Relaxed structures from a DFT study of AlF2 adsorbed on Al/Ru-terminated RuAl(110)

They can include metastable forms and reference structures, such as a clean host or a free molecule. Learned potentials proposed many of the starting structures, and made any amorphous part.

A slab (Al33F2Ru32), relaxed in rev-vdW-DF2 with the first 32 atoms held:
67
Lattice="10.3674 0 0 -3.4558 9.7744 0 0 0 22.5" pbc="T T F"
Ru 0.864 1.222 6
Al 3.456 1.222 6
Ru 6.048 1.222 6
Al 8.639 1.222 6
Al 0 3.665 6
Ru 2.592 3.665 6
Al 5.184 3.665 6
Ru 7.776 3.665 6
Ru -0.864 6.109 6
Al 1.728 6.109 6
Ru 4.32 6.109 6
Al 6.912 6.109 6
Al -1.728 8.553 6
Ru 0.864 8.553 6
Al 3.456 8.553 6
Ru 6.048 8.553 6
Al 0 0 8.116
Ru 2.592 0 8.116
Al 5.184 0 8.116
Ru 7.776 0 8.116
Ru -0.864 2.444 8.116
Al 1.728 2.444 8.116
Ru 4.32 2.444 8.116
Al 6.912 2.444 8.116
Al -1.728 4.887 8.116
Ru 0.864 4.887 8.116
Al 3.456 4.887 8.116
Ru 6.048 4.887 8.116
Ru -2.592 7.331 8.116
Al 0 7.331 8.116
Ru 2.592 7.331 8.116
Al 5.184 7.331 8.116
Ru 0.862 1.222 10.21
Al 3.455 1.222 10.218
Ru 6.049 1.22 10.211
Al 8.635 1.222 10.21
Al 0.004 3.663 10.195
Ru 2.591 3.667 10.21
Al 5.178 3.652 10.171
Ru 7.787 3.674 10.247
Ru -0.868 6.095 10.247
Al 1.726 6.114 10.21
Ru 4.312 6.115 10.213
Al 6.911 6.109 10.228
Al -1.717 8.563 10.171
Ru 0.866 8.552 10.211
Al 3.452 8.555 10.207
Ru 6.04 8.558 10.213
Al 5.156 0.019 12.345
Ru -0.823 2.438 12.28
Al 1.779 2.408 12.348
Al 6.942 2.426 12.349
Ru 4.357 2.479 12.295
Ru 0.883 4.85 12.28
Ru 5.993 4.851 12.3
Al 0.027 7.308 12.349
Ru 2.6 7.35 12.301
Al 5.199 7.32 12.331
Ru -2.576 7.395 12.301
Ru -0.886 9.727 12.295
Ru 4.304 9.76 12.301
Al 10.344 0.015 12.36
Al 3.435 4.904 12.36
Al -1.711 4.876 12.471
Al 7.018 6.034 14.296
F 8.488 4.998 14.452
F 6.44 6.442 15.8

A slab (Al33F2Ru32), relaxed in rev-vdW-DF2 with the first 32 atoms held:
67
Lattice="10.3674 0 0 -3.4558 9.7744 0 0 0 22.5" pbc="T T F"
Ru 0.864 1.222 6
Al 3.456 1.222 6
Ru 6.048 1.222 6
Al 8.639 1.222 6
Al 0 3.665 6
Ru 2.592 3.665 6
Al 5.184 3.665 6
Ru 7.776 3.665 6
Ru -0.864 6.109 6
Al 1.728 6.109 6
Ru 4.32 6.109 6
Al 6.912 6.109 6
Al -1.728 8.553 6
Ru 0.864 8.553 6
Al 3.456 8.553 6
Ru 6.048 8.553 6
Al 0 0 8.116
Ru 2.592 0 8.116
Al 5.184 0 8.116
Ru 7.776 0 8.116
Ru -0.864 2.444 8.116
Al 1.728 2.444 8.116
Ru 4.32 2.444 8.116
Al 6.912 2.444 8.116
Al -1.728 4.887 8.116
Ru 0.864 4.887 8.116
Al 3.456 4.887 8.116
Ru 6.048 4.887 8.116
Ru -2.592 7.331 8.116
Al 0 7.331 8.116
Ru 2.592 7.331 8.116
Al 5.184 7.331 8.116
Ru 0.852 1.212 10.247
Al 3.462 1.234 10.171
Ru 6.049 1.219 10.21
Al 8.636 1.224 10.195
Al 0.006 3.665 10.21
Ru 2.591 3.667 10.212
Al 5.185 3.664 10.217
Ru 7.778 3.665 10.21
Ru -0.855 6.103 10.213
Al 1.733 6.106 10.208
Ru 4.318 6.109 10.212
Al 6.902 6.099 10.171
Ru 0.872 8.546 10.213
Al 3.458 8.547 10.21
Al -1.727 8.552 10.229
Ru 6.053 8.567 10.247
Ru 2.649 0.036 12.301
Ru 7.76 0.035 12.279
Ru 4.284 2.405 12.294
Ru 9.465 2.447 12.279
Al 1.699 2.461 12.349
Al 6.863 2.478 12.348
Ru 0.882 4.901 12.301
Al 3.486 4.865 12.346
Ru 6.072 4.933 12.294
Al -0.014 7.341 12.33
Ru 2.585 7.309 12.301
Ru 7.761 7.264 12.301
Al 5.158 7.352 12.349
Al -1.702 4.87 12.36
Al 1.752 9.755 12.36
Al 10.354 0.009 12.473
Al -1.83 8.625 14.297
F -3.3 9.664 14.449
F -1.261 8.222 15.805

A slab (Al33F2Ru32), relaxed in rev-vdW-DF2 with the first 32 atoms held:
67
Lattice="10.3674 0 0 -3.4558 9.7744 0 0 0 22.5" pbc="T T F"
Ru 0.864 1.222 6
Al 3.456 1.222 6
Ru 6.048 1.222 6
Al 8.639 1.222 6
Al 0 3.665 6
Ru 2.592 3.665 6
Al 5.184 3.665 6
Ru 7.776 3.665 6
Ru -0.864 6.109 6
Al 1.728 6.109 6
Ru 4.32 6.109 6
Al 6.912 6.109 6
Al -1.728 8.553 6
Ru 0.864 8.553 6
Al 3.456 8.553 6
Ru 6.048 8.553 6
Al 0 0 8.116
Ru 2.592 0 8.116
Al 5.184 0 8.116
Ru 7.776 0 8.116
Ru -0.864 2.444 8.116
Al 1.728 2.444 8.116
Ru 4.32 2.444 8.116
Al 6.912 2.444 8.116
Al -1.728 4.887 8.116
Ru 0.864 4.887 8.116
Al 3.456 4.887 8.116
Ru 6.048 4.887 8.116
Ru -2.592 7.331 8.116
Al 0 7.331 8.116
Ru 2.592 7.331 8.116
Al 5.184 7.331 8.116
Ru 0.861 1.223 10.212
Al 3.455 1.223 10.217
Ru 6.048 1.222 10.212
Al 8.639 1.222 10.217
Al 0.003 3.663 10.206
Ru 2.59 3.667 10.212
Al 5.178 3.66 10.182
Ru 7.782 3.663 10.216
Ru -0.859 6.104 10.217
Al 1.727 6.11 10.217
Ru 4.313 6.116 10.217
Al 6.911 6.11 10.232
Al -1.725 8.56 10.182
Ru 0.864 8.552 10.212
Al 3.45 8.557 10.206
Ru 6.039 8.556 10.217
Al 5.151 0.024 12.345
Al 1.76 2.421 12.345
Ru -0.845 2.458 12.299
Ru 4.346 2.482 12.295
Ru 6.018 4.847 12.319
Ru 0.856 4.865 12.299
Al 8.621 4.9 12.339
Al 5.2 7.319 12.341
Ru -2.564 7.373 12.319
Ru 2.598 7.354 12.3
Ru -0.891 9.737 12.295
Ru 4.3 9.762 12.3
Al 10.342 0.016 12.355
Al 6.937 2.429 12.354
Al 3.432 4.906 12.355
Al 0.022 7.313 12.354
Al 6.915 6.105 14.39
F 8.08 5.278 15.278
F 5.763 6.922 15.302

A slab (Al33F2Ru32), relaxed in rev-vdW-DF2 with the first 32 atoms held:
67
Lattice="10.3674 0 0 -3.4558 9.7744 0 0 0 22.5" pbc="T T F"
Ru 0.864 1.222 6
Al 3.456 1.222 6
Ru 6.048 1.222 6
Al 8.639 1.222 6
Al 0 3.665 6
Ru 2.592 3.665 6
Al 5.184 3.665 6
Ru 7.776 3.665 6
Ru -0.864 6.109 6
Al 1.728 6.109 6
Ru 4.32 6.109 6
Al 6.912 6.109 6
Al -1.728 8.553 6
Ru 0.864 8.553 6
Al 3.456 8.553 6
Ru 6.048 8.553 6
Al 0 0 8.116
Ru 2.592 0 8.116
Al 5.184 0 8.116
Ru 7.776 0 8.116
Ru -0.864 2.444 8.116
Al 1.728 2.444 8.116
Ru 4.32 2.444 8.116
Al 6.912 2.444 8.116
Al -1.728 4.887 8.116
Ru 0.864 4.887 8.116
Al 3.456 4.887 8.116
Ru 6.048 4.887 8.116
Ru -2.592 7.331 8.116
Al 0 7.331 8.116
Ru 2.592 7.331 8.116
Al 5.184 7.331 8.116
Ru 0.873 1.221 10.213
Al 3.463 1.231 10.211
Ru 6.053 1.222 10.212
Al 8.645 1.216 10.214
Al 0.002 3.665 10.206
Ru 2.59 3.67 10.211
Al 5.178 3.657 10.175
Ru 7.778 3.657 10.212
Ru -0.872 6.111 10.214
Al 1.721 6.112 10.214
Ru 4.311 6.109 10.212
Al -1.736 8.541 10.227
Ru 6.052 8.546 10.214
Ru 0.86 8.56 10.213
Al 3.455 8.555 10.207
Al 6.92 6.121 10.251
Ru 2.602 0.013 12.287
Al 5.178 0.032 12.345
Al 10.363 0.003 12.334
Ru -0.832 2.442 12.296
Al 1.765 2.447 12.343
Ru 4.354 2.488 12.295
Ru 0.85 4.878 12.296
Ru 6.03 4.861 12.333
Al 8.613 4.874 12.315
Al 0.003 7.325 12.336
Al 5.179 7.303 12.315
Ru 2.579 7.356 12.297
Ru 4.318 9.76 12.298
Al 6.944 2.436 12.361
Al 3.438 4.911 12.36
Ru -2.572 7.363 12.387
Al 6.627 5.717 14.519
F 7.644 7.095 14.748
F 6.169 5.133 16.006
